Within DFT-PBEsol, Ga$_{2}$GeSe (I$\bar{4}$2d) is found to have a bulk modulus B$_{0}$ of 59 GPa. Within evGW@r²SCAN, a neutral oxygen interstitial (O$_{\mathrm{i}}$) in In$_{2}$AlP$_{2}$As (Cm) (supercell size: 36 atoms) is found to have a theoretical largest spacing between adjacent energy levels near the Fermi level of 1.802 eV and a theoretical E$_{LUMO}$ − E$_{HOMO}$ of 1.802 eV. Within DFT-HSE06, mercury replacing indium (HgIn) in MgZrIrIn intermetallic (F$\bar{4}$3m) (1 of 8 replaced) is found to have a theoretical E$_{LUMO}$ − E$_{HOMO}$ of 0.000 eV. MoWCrPdN (Pmmm) was studied in DFT-r2SCAN, where its crystal density equals 11.68 g/cc, its mean nearest-neighbor separation equals 2.150 Å, its average nearest-neighbor distance around Mo (CN = 2) equals 2.042 Å and its average nearest-neighbor distance around W (CN = 2) equals 2.035 Å. Within HISS, In$_{2}$PAs(100) (Pmn2$_{1}$) (slab thickness = 10.6 Å) is found to have a theoretical band gap E$_{g}$ of 1.79 eV. titanium osmium ruthenium silicide (TiOsRuSi) (F$\bar{4}$3m) was studied in PET-MAD-S 1.6 (machine-learned potential), where its ΔE$_{f}$ equals -0.85 eV atom⁻¹. The (110) surface plane of TiNi$_{4}$Al$_{5}$ intermetallic (P4/mmm) (slab thickness = 8.1 Å) was studied in DFT (LDA), where its density of states within about 0.2 eV of the Fermi energy equals 0.587 states/eV per atom. triclinic TlSbS$_{2}$(001) (slab thickness = 11.2 Å) was studied in DFT-r2SCAN, where its surface energy equals 0.16 J/m².